Computed values

bare W(110), MoO2Cl2 adsorbed on a full inhibitor layer of 3-hexyne (bound by hexyne → C6H9* + ½ H2; 3.4 per nm²), 1.48 nm² cell, gas at 10 Pa by transition-state theory on rev-vdW-DF2//r²SCAN+rVV10 (remark: not checked against measurements; with estimated vibrations) -> lg θeq for molecular adsorption at 400 °C, with no reactions considered -9.5
clean molybdenum (110) surface, trimethylgallium adsorbed on a full inhibitor layer of (dimethylamino)trimethylsilane (bound by SiMe3(NMe2) → SiC5H14N* + ½ H2; 2.0 per nm²), lateral cell area 1.54 nm², under 10 Pa of gas by transition-state theory on optB88-vdW//r²SCAN+rVV10 (remark: not checked against measurements; it binds more strongly between the inhibitors; rates may be too high at low temperature; with estimated vibrations) -> lg θeq for molecular adsorption at 250 °C, with no reactions considered -7.9
AlN(0001) with 75% of the surface Al atoms bearing NH2 and 25% bearing NH3, bis(tert-butylimido)bis(dimethylamido)molybdenum adsorbed, lateral cell area 1.00 nm², under 10 Pa of gas by transition-state theory on rev-vdW-DF2//r²SCAN+rVV10 (remark: not checked against measurements; crowded by its periodic images; the polar slab has an unscreened field) -> lg θeq for molecular adsorption at 250 °C, with no reactions considered -7.4
OH-terminated a-MoO3 (4.1 OH/nm²) as a model for molybdenum native oxide, MoO2Cl2 adsorbed on a full inhibitor layer of butanethiol (bound by BuSH + OH* → C4H9S* + H2O; 4.1 per nm²), lateral cell area 1.46 nm², under 10 Pa of gas by transition-state theory on rev-vdW-DF2//r²SCAN+rVV10 (remark: not checked against measurements; one patch of a glass that a learned potential made; with estimated vibrations) -> lg θeq for molecular adsorption at 400 °C, with no reactions considered -9.5
bare TiN(100), RuO4 adsorbed on a full inhibitor layer of 1,3-dimethylimidazol-2-ylidene (bound by IMe → C5H7N2* + ½ H2; 3.4 per nm²), less one molecule per cell,, 1.78 nm² cell, gas at 10 Pa by transition-state theory on rev-vdW-DF2//r²SCAN+rVV10 (remark: not checked against measurements; its electronic state is in doubt; with estimated vibrations) -> lg θeq for molecular adsorption at 250 °C, with no reactions considered 0.0
amorphous SiO2 surface with an OH density of 4.1 nm⁻², AlCl3 adsorbed on a full inhibitor layer of (dimethylamino)trimethylsilane (bound by SiMe3(NMe2) + H* → SiC3H9* + C2H7N; 2.8 per nm²), less one molecule per cell,, lateral cell area 1.45 nm², under 10 Pa of gas by transition-state theory on optB88-vdW//r²SCAN+rVV10 (remark: not checked against measurements; one patch of a glass that a learned potential made; the slab has a lower form; with estimated vibrations) -> lg θeq for molecular adsorption at 250 °C, with no reactions considered -0.1
Si(100)-(2×1), with one H on each dimer atom, (1,3-cyclohexadiene)(p-cymene)ruthenium adsorbed, 1.18 nm² cell, gas at 10 Pa by transition-state theory on rev-vdW-DF2//r²SCAN+rVV10 (remark: not checked against measurements; crowded by its periodic images) -> lg θeq for molecular adsorption at 250 °C, with no reactions considered -8.0
amorphous HfO2 surface with an OH density of 6.7 nm⁻², tetrakis(ethylmethylamido)hafnium adsorbed on a full inhibitor layer of trimethoxy(propyl)silane (bound by Si(nPr)(OMe)3 + H* → SiC5H13O2* + CH4O; 2.5 per nm²), lateral cell area 1.19 nm², under 10 Pa of gas by transition-state theory on optB88-vdW//r²SCAN+rVV10 (remark: not checked against measurements; one patch of a glass that a learned potential made; with estimated vibrations) -> lg θeq for molecular adsorption at 250 °C, with no reactions considered -7.3
amorphous Si3N4 with 4.3 NH2 and 4.3 NH per nm², Mo(CO)6 adsorbed on a full inhibitor layer of benzotriazole (bound by benzotriazole + NH2* → C6H4N3* + NH3; 3.4 per nm²), less one molecule per cell,, 1.16 nm² cell, gas at 10 Pa by transition-state theory on ωB97M-V//r²SCAN+rVV10 (remark: not checked against measurements; one patch of a glass that a learned potential made; the slab has a lower form; with estimated vibrations) -> lg θeq for molecular adsorption at 250 °C, with no reactions considered -5.9
amorphous Al2O3 surface with an OH density of 7.2 nm⁻², tricarbonyl(cycloheptatriene)molybdenum adsorbed on a full inhibitor layer of bis(dimethylamino)dimethylsilane (bound by SiMe2(NMe2)2 + H* → SiC4H12N* + C2H7N; 1.8 per nm²), less one molecule per cell,, lateral cell area 1.11 nm², under 10 Pa of gas by transition-state theory on ωB97M-V//r²SCAN+rVV10 (remark: not checked against measurements; one patch of a glass that a learned potential made; the slab has a lower form; with estimated vibrations) -> lg θeq for molecular adsorption at 250 °C, with no reactions considered -4.9
wurtzite CoO(0001) with 5.7 bridging OH per nm² (a model of cobalt's native oxide), tricarbonyl(2,3-dimethylbutadiene)ruthenium adsorbed, 1.40 nm² cell, gas at 10 Pa by transition-state theory on optB88-vdW//r²SCAN+rVV10 (remark: not checked against measurements; this method nearly closes the oxide's gap) -> lg θeq for molecular adsorption at 250 °C, with no reactions considered -7.4
amorphous InGaZnO4 surface with an OH density of 6.9 nm⁻², tricarbonyl(trimethylenemethane)ruthenium adsorbed on a full inhibitor layer of (dimethylamino)trimethylsilane (bound by SiMe3(NMe2) + H* → SiC3H9* + C2H7N; 3.4 per nm²), less one molecule per cell,, lateral cell area 1.16 nm², under 10 Pa of gas by transition-state theory on rev-vdW-DF2//r²SCAN+rVV10 (remark: not checked against measurements; one patch of a glass that a learned potential made; the slab has a lower form; with estimated vibrations) -> lg θeq for molecular adsorption at 250 °C, with no reactions considered -9.9
amorphous TiO2 surface with an OH density of 4.1 nm⁻², (2,4-dimethylpentadienyl)(ethylcyclopentadienyl)ruthenium adsorbed, lateral cell area 1.46 nm², under 10 Pa of gas by transition-state theory on rev-vdW-DF2//r²SCAN+rVV10 (remark: not checked against measurements; one patch of a glass that a learned potential made) -> lg θeq for molecular adsorption at 250 °C, with no reactions considered -2.8
hydroxylated monoclinic ZrO2(-111) with 4.5 bridging OH nm⁻², ethanol adsorbed, lateral cell area 1.33 nm², under 10 Pa of gas by transition-state theory on HSE06-D3(BJ)//r²SCAN+rVV10 (remark: not checked against measurements; includes a rearrangement of the surface) -> lg θeq for molecular adsorption at 250 °C, with no reactions considered -0.1
clean ruthenium (0001) surface, (cyclopentadienyl)tris(dimethylamido)hafnium adsorbed on a full inhibitor layer of methanethiol (bound by MeSH → CH3S* + ½ H2; 6.3 per nm²), less one molecule per cell,, lateral cell area 1.57 nm², under 10 Pa of gas by transition-state theory on optB88-vdW//r²SCAN+rVV10 (remark: not checked against measurements; with estimated vibrations) -> lg θeq for molecular adsorption at 250 °C, with no reactions considered -7.6
Cu2O(100) surface bearing 5.6 bridging OH groups per nm², representing the native oxide of copper, tetrakis(dimethylamido)hafnium adsorbed on a full inhibitor layer of butylphosphonic acid (bound by BuPO3H2 + OH* → PC4H10O3* + H2O; 5.6 per nm²), less one molecule per cell,, lateral cell area 1.43 nm², under 10 Pa of gas by transition-state theory on optB88-vdW//r²SCAN+rVV10 (remark: not checked against measurements; the reference layer relaxed to a lower form; with estimated vibrations) -> lg θeq for molecular adsorption at 250 °C, with no reactions considered -6.4
bare Cu(111), tricarbonyl(trimethylenemethane)ruthenium adsorbed on a full inhibitor layer of pyridine (bound by pyridine → C5H4N* + ½ H2; 4.7 per nm²), less one molecule per cell,, 1.48 nm² cell, gas at 10 Pa by transition-state theory on rev-vdW-DF2//r²SCAN+rVV10 (remark: not checked against measurements; with estimated vibrations) -> lg θeq for molecular adsorption at 250 °C, with no reactions considered -9.8
bare C54-TiSi2(001), trimethoxy(propyl)silane adsorbed, 1.57 nm² cell, gas at 10 Pa by transition-state theory on rev-vdW-DF2//r²SCAN+rVV10 (remark: not checked against measurements; a lower, reacted state exists; includes a rearrangement of the surface; the slab has a lower form) -> lg θeq for molecular adsorption at 250 °C, with no reactions considered 0.0